| Formula | Symmetry | System | Functional | Remark | Result |
|---|---|---|---|---|---|
| Cd₂Y | Fd3̄m, cubic | - | DFT (LDA) | - | lowest zone-center optical phonon frequency (negative if imaginary) 52.69 1/cm |
| MgCoGe | P4/nmm | +1.5% biaxial strain in the (001) plane | DFT-r2SCAN | - | lowest zone-center optical phonon frequency (negative if imaginary) 145.5 1/cm |
| SrMgPt2Sn | I-4m2 | - | DFT-PBEsol | - | lowest zone-center optical phonon frequency (negative if imaginary) 86.11 1/cm; phonon contribution to the basal-plane electrical resistivity at 300 K 12.38 uOhm cm; phonon-induced electrical resistivity in the c direction at 300 K 16.88 uOhm cm; electron-phonon mass enhancement parameter λ 0.323; electronic mean free path ℓ at 300 K 10.53 nm |
| LiCaBN2 | I-4m2 | - | PET-OMAD-S (machine-learned potential) | - | lowest zone-center optical phonon frequency (negative if imaginary) 112.1 1/cm |
| V₃InC₂ | P6₃/mmc, hexagonal | - | PET-MAD-S 1.6 (machine-learned potential) | - | lowest zone-center optical phonon frequency (negative if imaginary) 64.66 1/cm |
| ordered AlSe₀.₇₅S₀.₂₅ | Cm, monoclinic | - | r²SCAN+D3(BJ) | - | lowest zone-center optical phonon frequency (negative if imaginary) 69.60 1/cm |
| CrCo₂Al | Fm3̄m, cubic | biaxially strained by +2% in the (001) plane | DFT-HSE06 | doubtful: the cell isn't fully relaxed | lowest zone-center optical phonon frequency (negative if imaginary) 175.9 1/cm |
| Ruddlesden-Popper Ba₂ZrO₄ | - | - | DFT-PBEsol | - | lowest zone-center optical phonon frequency (negative if imaginary) 78.03 1/cm |
| Mg₂La₂Pd | I4/mmm, tetragonal | (001)-plane biaxial strain: +3%, cell clamped out of plane | DFT-PBEsol | - | lowest zone-center optical phonon frequency (negative if imaginary) 43.49 1/cm |
| CdI2-type silicon(IV) sulfide | - | +2.25% axial strain in the [112̄0] direction | PBEsol+D3 | - | lowest zone-center optical phonon frequency (negative if imaginary) 232.7 1/cm |
| Fe₂CrCSn | P4/mmm, tetragonal | -3% axial strain in the [001] direction | DFT-HSE06 | doubtful | lowest zone-center optical phonon frequency (negative if imaginary) 140.3 1/cm |
| CaO2 | Cmcm | on the lattice of SrO2 | DFT (LDA) | - | lowest zone-center optical phonon frequency (negative if imaginary) 92.12 1/cm |
| Rh2ZnAl | Fm-3m | - | DFT-PBEsol | - | lowest zone-center optical phonon frequency (negative if imaginary) 200.4 1/cm |
| Hf2RuAu | Fm-3m | - | DFT-HSE06 | - | lowest zone-center optical phonon frequency (negative if imaginary) 46.38 1/cm |
| Sn₃Ge₃S₂Se₂Te₂ | Cm, monoclinic | - | DFT-PBEsol | doubtful: differences from other cells or methods may come from unequal k-meshes, smearings or other settings | lowest zone-center optical phonon frequency (negative if imaginary) -33.40 1/cm |
| wolframite-type GaTaO4 | P2/c | -0.5% uniaxial strain along [100] | DFT-PBEsol | - | lowest zone-center optical phonon frequency (negative if imaginary) 113.3 1/cm; ε_∞ (isotropic average) 5.074; directionally averaged long-wavelength refractive index 2.252 |
| ordered Mg₀.₄Cd₀.₆Te | I4̄m2, tetragonal | - | r²SCAN+D4 | - | lowest zone-center optical phonon frequency (negative if imaginary) 30.00 1/cm; ε_∞ (isotropic average) 6.301; directionally averaged long-wavelength refractive index 2.510 |
| Na₂SrPbI₆ | R3, rhombohedral | - | DFT-PBEsol | - | lowest zone-center optical phonon frequency (negative if imaginary) 28.30 1/cm; ε_∞ (isotropic average) 4.230; directionally averaged long-wavelength refractive index 2.057; optical anisotropy Δn (n_e − n_o) 0.007 |
| beryllium telluride | F4̄3m, cubic | [110]–[001] shear strain: +0.75% | MACE-MPA-0+D3(BJ) (machine-learned potential) | - | lowest zone-center optical phonon frequency (negative if imaginary) 481.3 1/cm |
| CrTiSi₃C₅ | P3m1, trigonal | biaxially strained by -0.5% in the (0001) plane | DFT-PBEsol | - | lowest zone-center optical phonon frequency (negative if imaginary) 76.95 1/cm |
| Ta₂Sn | I4/mmm, tetragonal | - | DFT-HSE06 | - | lowest zone-center optical phonon frequency (negative if imaginary) 154.4 1/cm |
| ordered Ba₀.₅Ca₀.₅As₆ | Pm, monoclinic | - | DFT-PBEsol | - | lowest zone-center optical phonon frequency (negative if imaginary) 29.62 1/cm |
| hcp potassium metal | P6₃/mmc, hexagonal | - | PET-OMAD-S (machine-learned potential) | - | lowest zone-center optical phonon frequency (negative if imaginary) 30.65 1/cm |
| HgZn₅S₄Se₂ | P3m1, trigonal | - | PET-OMat-S (machine-learned potential) | - | lowest zone-center optical phonon frequency (negative if imaginary) 26.36 1/cm; average lattice thermal conductivity at 300 K 2.728 W m⁻¹ K⁻¹; phonon thermal conductivity perpendicular to the c-axis at 300 K 3.362 W m⁻¹ K⁻¹; κ_ph ∥ c at 300 K 1.459 W m⁻¹ K⁻¹; mean phonon thermal conductivity κ_ph at 300 K, excluding phonon-isotope scattering 2.807 W m⁻¹ K⁻¹ |